Calculated properties

Formula  Space group  System  Method  Remark  Result
hydroxylated (0001) surface of hexagonal La₂O₃ with 10.0 OH groups per nm²  -  N atom (in C6H18N3Ta; bonded to 2 C and Ta; N-C 1.44 Å, N-Ta 2.08 Å; one of 2 alike) of the adsorbed product of the step O-H* + O-Ta(NMe2)4* → (O)2Ta(NMe2)3* + HNMe2 (earlier: Ta(NMe2)5 binds at O-H and loses NMe2 as HNMe2), coverage 0.83 per nm²  r2SCAN on r2SCAN+rVV10 geometries  one of several forms of this termination; the surface is metastable, as it has a lower form; the product may have lower forms; a little less sure, as it converged slowly  atoms-in-molecules (AIM) charge on N with the core vacancy present and its charge counted -1.19 e; increase in the adsorbate's Bader electron population with the core hole (an overestimate of the charge transfer) 0.23
the aqueous cleavage of the B-O bond of B(OH)2-OSi(OH)3 (a cluster model of borosilicate glass) by water  -  2 further explicit waters, in pure water, associative path  DLPNO-CCSD(T)/CBS//B3LYP-D4 plus ωB97M-V/SMD solvation  this method missed its lab check; in ωB97M-V/SMD it lies below a neighboring minimum, so is no barrier from that side  Gibbs energy ΔG of transition state 3 (hydrogen transfer step) with respect to infinitely separated reactants at 25 °C 74.4 kJ mol⁻¹; ΔG‡ of TS4 measured from the separated reactants at 25 °C (B–O scission and H transfer) 75.7 kJ mol⁻¹
GaAs  F-43m  B on Ga's site at the As core of the 30° Shockley partial, Burgers vector 1/6⟨112⟩, line along ⟨110⟩, glide plane (111), core structure: glide set, with its core atoms paired along the line, one defect per 16.0 Å of line  dielectric-dependent r2SCAN hybrid on r2SCAN geometries  the same calculation in r2SCAN missed its lab check in Si  defect–dislocation binding energy for q = 0, positive for attraction 0.32 eV
non-crystalline In-Zn oxide of metal composition In:Zn = 2:1  -  O atom (bonded to 2 In and 2 Zn; to 3 In and 1 Zn without the defect; 1.64 Å from the defect) at an O vacancy (charge +2; the missing O was bonded to 1 In and 3 Zn; nearest metals Zn at 1.9 Å, Zn at 2.3 Å, Zn at 2.4 Å, In at 2.5 Å and In at 3.3 Å)  r2SCAN  such values missed their lab check; a learned potential made the glass  C_Q(¹⁷O) -2.61 MHz; electric field gradient asymmetry parameter 0.68